DFT results

Calculations on Sr2RhCdN (space group P4/mmm) (+2% uniaxial strain along [001], other dimensions held) with MN15-L yield a DOS within ~0.2 eV of E<sub>F</sub> of 0.434 states/eV per atom. With rVV10, we obtain for SnSeTe (space group Immm) (under 4.5 GPa pressure) a DOS within ~0.2 eV of E<sub>F</sub> of 0.312 states/eV per atom.